r2SCAN ΔSCF predicts that Sn on Hf's site next to interstitial Cu in monoclinic HfO2 (P21/c) (charge -1, atom: O with 2 Hf at 1.97 to 2.10 Å and 1 Sn at 2.22 Å, 2.2 Å from the defect) (remark: such values missed their lab check) has a core-level O 1s binding-energy shift (relative to the same site in the perfect crystal) of -0.82 eV, a core-level O 1s binding-energy shift (relative to the mean over O's sites in the perfect crystal) of -1.06 eV, an initial-state part of the O 1s shift (relative to the same site in the perfect crystal) of -0.54 eV and a final-state (screening) part of the O 1s shift (relative to the same site in the perfect crystal) of -0.28 eV.
r²SCAN gives an O atom (bonded to 3 In and 1 Ga; 2.96 Å from the defect) at an O vacancy (charge +2; the missing O was bonded to 2 In and 2 Ga; nearest metals Ga at 2.4 Å, In at 2.5 Å, Ga at 2.6 Å, In at 2.9 Å and In at 3.6 Å) in amorphous In-Ga-Zn-O (In:Ga:Zn = 2:3:1) (remark: such values missed their lab check; a learned potential made the glass) a quadrupole coupling C_Q of ¹⁷O of 3.33 MHz and a field-gradient asymmetry η of 0.52.
PBE0-D3(BJ) on r2SCAN+rVV10 geometries predicts that one NO molecule in methyl-terminated OSG (SiCOH) with Me/Si = 1.0 (Si₂₂C₂₂O₃₃H₆₆ cell) (remark: not checked against measurements; the glass is a bond-switching model; the search can miss sites where the gas takes an electron or reacts; in some cells the gas only turns or shifts at the saddle, or the barrier is only a lower bound for its path, or a lower path may be missing, or what the saddle joins is unconfirmed, or the top is approximate, as no saddle converged, or one of the path's saddles is unconfirmed, so the barrier may be too low) has a barrier to permeation (highest point of the easiest path through the glass, relative to the free gas, median over 5 cells) of 0.19 eV and a barrier to diffusion (highest point of the easiest path through the glass, relative to the lowest site, median over 5 cells) of 0.39 eV.
r²SCAN gives an O atom (bonded to 4 Ga at 1.90 to 2.17 Å) in amorphous In-Ga-O with In:Ga = 1:2 (pristine, quenched model 5) (remark: such values missed their lab check; a learned potential made the glass) a quadrupole coupling C_Q of ¹⁷O of -3.10 MHz and a field-gradient asymmetry η of 0.88.
r²SCAN gives an O atom (bonded to 3 In and 1 Ga; 2.79 Å from the defect) at interstitial H (charge -1; as H on metal; nearest metals In at 1.8 Å, Ga at 2.5 Å, Ga at 2.8 Å, Ga at 2.9 Å and Ga at 3.0 Å) in amorphous In-Ga oxide (In:Ga = 2:1) (remark: not checked against measurements; a learned potential made the glass; usually not the lowest form at this charge; includes a lasting rearrangement of the glass; without the cell's charged background, about 0.2 eV higher per unit of positive charge; with the core hole its sign may differ) an initial-state O 1s binding-energy shift (relative to its element's mean in the defect-free film) of 0.44 eV and an initial-state O 1s binding-energy shift (relative to the same atom without the defect) of 0.17 eV.
GGA-PBEsol gives Ta-site Y at an edge dislocation with b ∥ ⟨100⟩ in Ta (Im3̄m) (⟨100⟩(011) slip system, dislocation line along ⟨011⟩, one defect every 9.3 Å along the dislocation) a distance from Y to its nearest atom (at the core) of 2.73 Å, a Löwdin charge of Y (at the core) of -0.08 e, a distance of its best site from the core's centre of 1.5 Å and an excess Voronoi volume of its best site in the clean core of 23.6 %.
GGA-PBEsol predicts that the band of the antisymmetric N-C stretch of CH3 bonded to N (mixed with the rock of CH3 bonded to N; the higher in wavenumber of 2 such; one mode per cell) at the reacting site before the step SiMe3* → SiMe2* + Me* (earlier: SiMe3(NMe2) dissociates at its bond to NMe2) on bare Ir(111) (1.0 nm² cell) has a mean length of the stretching bonds of 1.464 Å.
RPBE at r2SCAN's lattice predicts that an Al_Ti-N_O pair in anatase TiO₂ (charge +4, C1 symmetry, local vibrational mode: the 2nd highest of 4, an asymmetric O-N-O stretch) (remark: its lab check passed, but had no case like this; the structure may be metastable in r2SCAN) has a harmonic wavenumber of 1215 cm-1.